{"formula": "HfVMo2N4", "sg": "P3m1", "case": "-1% biaxial strain in the (0001) plane", "xc": "DFT-PBEsol", "strain energy Es [meV atom⁻¹]": 4.068, "mean in-plane stress (negative in compression) [GPa]": -6.546}
{"formula": "Ni₂CoFeMn₂", "sg": "P3m1, No. 156", "case": "shear strain of +3% between the [112̄0] and [11̄00] directions", "xc": "MEAM (force field)", "strain energy Es [meV atom⁻¹]": 2.024, "shearing stress (τ) [GPa]": 1.854}
{"formula": "PtRhCo8", "sg": "P4/m", "case": "+3% biaxial strain in the (001) plane, other dimensions held", "xc": "DFT-PBEsol", "remark": "doubtful", "strain energy Es [meV atom⁻¹]": 29.87}
{"formula": "SbS", "sg": "P3̄m1, No. 164", "case": "-1% (0001) biaxial strain", "xc": "PET-OMat-S+D3(BJ) (machine-learned potential)", "strain energy Es [meV atom⁻¹]": 1.147, "mean in-plane stress (negative in compression) [GPa]": -0.724}
{"formula": "stannite Cu2HgSiTe4", "sg": "I-42m", "case": "+2% uniaxial strain along [100], other dimensions held", "xc": "DFT-PBEsol", "strain energy Es [meV atom⁻¹]": 2.434, "σ (uniaxial, tension positive) [GPa]": 1.447}
{"formula": "PtCu3", "sg": "P4/nmm", "case": "+2.4% biaxial strain in the (001) plane", "xc": "MEAM (force field)", "remark": "doubtful: it relaxed to a cell whose proportions differ from the given one's by over 8%", "strain energy Es [meV atom⁻¹]": 7.535, "mean in-plane stress (negative in compression) [GPa]": 3.867}
{"formula": "Ca₃SiO", "sg": "Imma, No. 74", "case": "uniaxial [010] strain of +1%", "xc": "DFT-r2SCAN", "strain energy Es [meV atom⁻¹]": 0.717, "σ (uniaxial, tension positive) [GPa]": 1.206}
{"formula": "MoCa₂O₅", "sg": "C2, No. 5", "case": "biaxially strained by -2.25% in the (001) plane, cell otherwise fixed", "xc": "SevenNet-0 (machine-learned potential)", "strain energy Es [meV atom⁻¹]": 7.478, "mean in-plane stress (negative in compression) [GPa]": -3.550}
{"formula": "GaIn₂S", "sg": "Cmcm, No. 63", "case": "biaxially strained by -3% in the (010) plane, cell otherwise fixed", "xc": "PET-OMAD-S (machine-learned potential)", "strain energy Es [meV atom⁻¹]": 15.21, "mean in-plane stress (negative in compression) [GPa]": -3.981}
{"formula": "wurtzite-stannite SnHgAg₂Se₄", "case": "uniaxial [010] strain of +2%", "xc": "DFT-r2SCAN", "strain energy Es [meV atom⁻¹]": 1.221, "σ (uniaxial, tension positive) [GPa]": 0.719}
{"formula": "PbSrBaF₆", "sg": "Imm2, No. 44", "case": "uniaxial [100] strain of -2%", "xc": "PET-OMat-S (machine-learned potential)", "strain energy Es [meV atom⁻¹]": 1.604, "σ (uniaxial, tension positive) [GPa]": -1.382}
{"formula": "MgZn5O6", "sg": "C222", "case": "-0.8% biaxial strain in the (010) plane", "xc": "rigid-ion Morse (force field)", "strain energy Es [meV atom⁻¹]": 0.359, "mean in-plane stress (negative in compression) [GPa]": -0.640}
{"formula": "HgPtF₆", "sg": "R3̄, No. 148", "case": "uniaxial [0001] strain of +0.8%", "xc": "DFT-r2SCAN", "strain energy Es [meV atom⁻¹]": 0.023, "σ (uniaxial, tension positive) [GPa]": 0.205}
{"formula": "ordered Sn₀.₅Ge₀.₄₃₇₅Si₀.₀₆₂₅", "sg": "P3m1, No. 156", "case": "+0.5% (112̄0) biaxial strain", "xc": "GFN1-xTB (tight binding)", "strain energy Es [meV atom⁻¹]": 0.266, "mean in-plane stress (negative in compression) [GPa]": 0.394}
{"formula": "chromium gallium carbide MAX phase", "sg": "P6₃/mmc, No. 194", "case": "biaxially strained by -3% in the (0001) plane, cell otherwise fixed", "xc": "PET-MAD-S 1.6 (machine-learned potential)", "strain energy Es [meV atom⁻¹]": 30.34, "mean in-plane stress (negative in compression) [GPa]": -15.73}
{"formula": "antiperovskite SnBa₃O", "case": "-3% (001) biaxial strain", "xc": "SCAN+rVV10", "strain energy Es [meV atom⁻¹]": 17.66, "mean in-plane stress (negative in compression) [GPa]": -3.043}
{"formula": "B4N2PSb", "sg": "Cm", "case": "-1% biaxial strain in the (100) plane", "xc": "rev-vdW-DF2", "remark": "doubtful", "strain energy Es [meV atom⁻¹]": 2.711}
{"formula": "Co₃PdSiGe₃", "sg": "Cm, No. 8", "case": "-1.6% (100) biaxial strain", "xc": "MACE-MPA-0 (machine-learned potential)", "strain energy Es [meV atom⁻¹]": 4.491, "mean in-plane stress (negative in compression) [GPa]": -3.311}
{"formula": "TiZnAl", "sg": "P63/mmc", "case": "+2% uniaxial strain along [1-100]", "xc": "DFT (LDA)", "strain energy Es [meV atom⁻¹]": 3.533, "σ (uniaxial, tension positive) [GPa]": 3.966}
{"formula": "Gd2BiO2", "sg": "I4/mmm", "case": "+1% biaxial strain in the (001) plane", "xc": "CHGNet 0.3.0 (machine-learned potential)", "strain energy Es [meV atom⁻¹]": 1.839, "mean in-plane stress (negative in compression) [GPa]": 1.298}
{"formula": "ordered AlP₀.₅As₀.₅", "sg": "R3m, No. 160", "case": "-1.6% (101̄0) biaxial strain", "xc": "GFN1-xTB (tight binding)", "strain energy Es [meV atom⁻¹]": 4.433, "mean in-plane stress (negative in compression) [GPa]": -2.094}
{"formula": "SmAsSe", "sg": "P4/nmm, No. 129", "case": "-2.4% (001) biaxial strain", "xc": "SevenNet-0 (machine-learned potential)", "strain energy Es [meV atom⁻¹]": 13.40, "mean in-plane stress (negative in compression) [GPa]": -3.837}
{"formula": "BiSr₃O₆", "sg": "R3̄, No. 148", "case": "+1% uniaxial deformation along [0001], cell otherwise fixed", "xc": "DFT (LDA)", "strain energy Es [meV atom⁻¹]": 0.476, "σ (uniaxial, tension positive) [GPa]": 1.006}
{"formula": "RhCoRu₆Sc₈", "sg": "Cmmm, No. 65", "case": "uniaxial [010] strain of +3%", "xc": "PET-OMAD-S (machine-learned potential)", "strain energy Es [meV atom⁻¹]": 8.089, "σ (uniaxial, tension positive) [GPa]": 5.440}